DFT results

r2SCAN predicts that an unsupported Ø 0.77 nm nanowire with [001] axial orientation, made of WSi2 in I4/mmm (27 atoms per unit cell, composition W9Si18, T = 300 K, transport along the wire axis, projected onto atomic spheres) (remark: magnetic here, unlike the bulk, perhaps spuriously; not relaxed again in its lowest spin state; another spin state competes; the k-mesh may miscount a channel) has a share of the ballistic conductance (on the undercoordinated atoms) of 93.0 %.
r2SCAN predicts that a free-standing 1.83 nm thick (110) film of Al in Fm-3m (13 atomic layers, 300 K, current along [1-10], by projection on atomic spheres) has a share of the ballistic conductance (layer 7 from the top) of 7.4 %.
r2SCAN gives a free-standing 0.76 nm thick (110) film of Cu in Fm-3m (6 atomic layers, with 5.5 Cl atoms/nm² adsorbed in an ordered layer on the top face, 300 K, current along [1-10], by projection on atomic spheres) a share of the ballistic conductance (on the adsorbed Cl) of 2.4 %, a share of the ballistic conductance (layer 1 from the top) of 14.9 %, a share of the ballistic conductance (layer 2 from the top) of 16.6 %, a share of the ballistic conductance (layer 3 from the top) of 16.4 %, a share of the ballistic conductance (layer 4 from the top) of 17.2 % and a share of the ballistic conductance (layer 5 from the top) of 16.6 %.
r2SCAN gives an unsupported Ø 1.31 nm nanowire with [111] axial orientation, made of Ag in Fm-3m (55-atom repeat unit, axial transport at 300 K, atomic-sphere projection) (remark: the k-mesh may miscount a channel) a share of the ballistic conductance (on the undercoordinated atoms) of 64.0 %.
r2SCAN gives a freestanding (111) thin film (t = 2.97 nm) of Nb in Im-3m (31-layer slab at 300 K, current in the [10-1] direction, from site projections within atomic spheres) (remark: a slightly lower magnetic state may exist) a share of the ballistic conductance (layer 13 from the top) of 3.5 %, a share of the ballistic conductance (layer 14 from the top) of 3.7 %, a share of the ballistic conductance (layer 15 from the top) of 3.7 % and a share of the ballistic conductance (layer 16 from the top) of 3.7 %.
r2SCAN gives a freestanding (10-10) thin film (t = 3.05 nm) of Ru in P6_3/mmc (thickness 26 atomic layers, ruthenium outermost on each face, cut 0.78 Å above the subsurface layer, 300 K, current flow in the [1-210] direction, resolved by atomic-sphere projection) (remark: magnetic here, unlike the bulk, perhaps spuriously; functionals differ widely on its moments) a share of the ballistic conductance (layer 25 from the top) of 4.9 % and a share of the ballistic conductance (layer 26 from the top) of 5.2 %.
r2SCAN gives a free-standing 0.75 nm thick (100) film of RuAl in Pm-3m (5 atomic layers, both faces Al-terminated, with 5.6 O atoms/nm² adsorbed in an ordered layer on the top face, 300 K, current along [010], by projection on atomic spheres) a share of the ballistic conductance (on the adsorbed O) of 4.5 %, a share of the ballistic conductance (layer 1 from the top, Al) of 2.3 %, a share of the ballistic conductance (layer 2 from the top, Ru) of 54.8 %, a share of the ballistic conductance (layer 3 from the top, Al) of 1.4 %, a share of the ballistic conductance (layer 4 from the top, Ru) of 35.0 % and a share of the ballistic conductance (layer 5 from the top, Al) of 2.1 %.
r2SCAN predicts that a free-standing 1.02 nm thick (100) film of Al3Sc in Pm-3m (5 atomic layers, both faces Al-terminated, with 6 Cl atoms/nm² adsorbed in an ordered layer on the top face, 300 K, current along [010], by projection on atomic spheres) has a share of the ballistic conductance (on the adsorbed Cl) of 4.4 %, a share of the ballistic conductance (layer 1 from the top, Al) of 13.6 %, a share of the ballistic conductance (layer 2 from the top, Al/Sc) of 29.4 %, a share of the ballistic conductance (layer 3 from the top, Al) of 9.6 %, a share of the ballistic conductance (layer 4 from the top, Al/Sc) of 30.1 % and a share of the ballistic conductance (layer 5 from the top, Al) of 12.9 %.
r2SCAN gives a freestanding (0001) thin film (t = 4.93 nm) of MoP in P-6m2 (31-atomic-layer slab, Mo termination on both surfaces, 300 K, current ∥ [11-20], atomic-sphere projection) a share of the ballistic conductance (layer 7 from the top, Mo) of 5.4 %, a share of the ballistic conductance (layer 8 from the top, P) of 0.4 %, a share of the ballistic conductance (layer 9 from the top, Mo) of 5.3 %, a share of the ballistic conductance (layer 10 from the top, P) of 0.3 %, a share of the ballistic conductance (layer 11 from the top, Mo) of 5.4 % and a share of the ballistic conductance (layer 12 from the top, P) of 0.3 %.
r2SCAN predicts that a free-standing 1.07 nm thick (111) film of NiAl in Pm-3m (13 atomic layers, both faces Al-terminated, with 7.1 N atoms/nm² adsorbed in an ordered layer on the top face, 300 K, current along [10-1], by projection on atomic spheres) has a share of the ballistic conductance (layer 6 from the top, Ni) of 14.3 %, a share of the ballistic conductance (layer 7 from the top, Al) of 1.4 %, a share of the ballistic conductance (layer 8 from the top, Ni) of 16.8 %, a share of the ballistic conductance (layer 9 from the top, Al) of 1.2 %, a share of the ballistic conductance (layer 10 from the top, Ni) of 14.9 % and a share of the ballistic conductance (layer 11 from the top, Al) of 1.5 %.
r2SCAN predicts that an unsupported Ø 0.8 nm nanowire with [110] axial orientation, made of CuAl2 in I4/mcm (30 atoms per unit cell, composition Al20Cu10, T = 300 K, transport along the wire axis, projected onto atomic spheres) has a share of the ballistic conductance (on the undercoordinated atoms) of 86.0 %.
r2SCAN predicts that a free-standing 1.17 nm diameter [100] nanowire of IrAl in Pm-3m (24 atoms per repeat, as Al12Ir12, 300 K, current along the wire, by projection on atomic spheres) has a share of the ballistic conductance (on the undercoordinated atoms) of 74.0 %.
PBEsol gives a freestanding (110) thin film (t = 3.99 nm) of CoAl in Pm-3m (20-layer slab at 300 K, current in the [001] direction, from site projections within atomic spheres) a share of the ballistic conductance (layer 1 from the top, Al/Co) of 10.3 %, a share of the ballistic conductance (layer 2 from the top, Al/Co) of 5.5 %, a share of the ballistic conductance (layer 3 from the top, Al/Co) of 4.3 %, a share of the ballistic conductance (layer 4 from the top, Al/Co) of 3.9 %, a share of the ballistic conductance (layer 5 from the top, Al/Co) of 4.2 % and a share of the ballistic conductance (layer 6 from the top, Al/Co) of 4.2 %.
r2SCAN predicts that a freestanding (111) thin film (t = 0.51 nm) of CoSi2 in Fm-3m (5-layer slab, Si-terminated on both sides, outermost Si–Si interlayer spacing 1.53 Å before relaxation, transport along [10-1] at 300 K, projected onto atomic spheres) has a share of the ballistic conductance (layer 1 from the top, Si) of 12.9 %, a share of the ballistic conductance (layer 2 from the top, Si) of 8.2 % and a share of the ballistic conductance (layer 3 from the top, Co) of 57.6 %.
r2SCAN gives a freestanding (110) thin film (t = 1.21 nm) of Rh in Fm-3m (slab of 9 atomic layers, ordered O adlayer (9.8 atoms/nm²) on the top surface, 300 K, transport along [1-10], projected onto atomic spheres) (remark: magnetic here, unlike the bulk, perhaps spuriously; functionals differ widely on its moments; another spin state competes) a share of the ballistic conductance (on the adsorbed O) of 2.5 %, a share of the ballistic conductance (layer 1 from the top) of 10.6 %, a share of the ballistic conductance (layer 2 from the top) of 13.0 %, a share of the ballistic conductance (layer 3 from the top) of 11.3 %, a share of the ballistic conductance (layer 4 from the top) of 9.9 % and a share of the ballistic conductance (layer 5 from the top) of 10.5 %.
PBEsol predicts that an unsupported Ø 1.25 nm nanowire with [111] axial orientation, made of Pt in Fm-3m (55-atom repeat unit, axial transport at 300 K, atomic-sphere projection) has a share of the ballistic conductance (on the undercoordinated atoms) of 61.0 %.
r2SCAN predicts that a freestanding (100) thin film (t = 0.62 nm) of Au in Fm-3m (3-layer slab at 300 K, current in the [011] direction, from site projections within atomic spheres) has a share of the ballistic conductance (layer 1 from the top) of 33.2 % and a share of the ballistic conductance (layer 2 from the top) of 33.5 %.
r2SCAN gives a free-standing 1.26 nm diameter [100] nanowire of MoSi2 in I4/mmm (30 atoms per repeat, as Mo10Si20, 300 K, current along the wire, by projection on atomic spheres) a share of the ballistic conductance (on the undercoordinated atoms) of 87.0 %.
r2SCAN predicts that a free-standing 1.2 nm diameter [100] nanowire of PtAl in P213 (38 atoms per repeat, as Al19Pt19, 300 K, current along the wire, by projection on atomic spheres) has a share of the ballistic conductance (on the undercoordinated atoms) of 70.0 %.
r2SCAN gives a freestanding (001) thin film (t = 0.64 nm) of TiSi2 in Fddd (shortest axis a, longest axis c, 3 layers of atoms topped by an ordered layer of adsorbed H with areal density 5.1 nm⁻², T = 300 K, J ∥ [1-10], weighted by projections on atomic spheres) a share of the ballistic conductance (on the adsorbed H) of 0.4 %, a share of the ballistic conductance (layer 1 from the top, Ti/Si) of 34.9 %, a share of the ballistic conductance (layer 2 from the top, Ti/Si) of 26.2 % and a share of the ballistic conductance (layer 3 from the top, Ti/Si) of 38.5 %.
r2SCAN predicts that a freestanding (100) thin film (t = 2.41 nm) of CoSi in P2_13 (projected on atom-centered spheres, at 300 K, transport along the better-conducting in-plane <100> axis, 44 atomic layers thick, two Co/Si surfaces each cut 0.87 Å above the adjacent Co/Si layer) (remark: magnetic here, unlike the bulk, perhaps spuriously; functionals differ widely on its moments) has a share of the ballistic conductance (layer 43 from the top, Si) of 1.6 % and a share of the ballistic conductance (layer 44 from the top, Co) of 8.2 %.
r2SCAN predicts that a freestanding (100) thin film (t = 2.31 nm) of Ir in Fm-3m (12-layer slab at 300 K, current in the [011] direction, from site projections within atomic spheres) has a share of the ballistic conductance (layer 1 from the top) of 9.9 %, a share of the ballistic conductance (layer 2 from the top) of 8.4 %, a share of the ballistic conductance (layer 3 from the top) of 7.5 %, a share of the ballistic conductance (layer 4 from the top) of 8.1 %, a share of the ballistic conductance (layer 5 from the top) of 7.8 % and a share of the ballistic conductance (layer 6 from the top) of 8.2 %.
r2SCAN predicts that a freestanding (100) thin film (t = 0.93 nm) of Mo3Al in Pm-3n (7-layer slab, Al/Mo-terminated on both sides, transport along the lower-conductivity in-plane <100> direction at 300 K, projected onto atomic spheres) has a share of the ballistic conductance (layer 7 from the top, Al/Mo) of 27.1 %.
r2SCAN predicts that a free-standing 0.67 nm thick (110) film of W in Im-3m (3 atomic layers, 300 K, current along [1-1-1], by projection on atomic spheres) has a share of the ballistic conductance (layer 1 from the top) of 40.1 % and a share of the ballistic conductance (layer 2 from the top) of 19.9 %.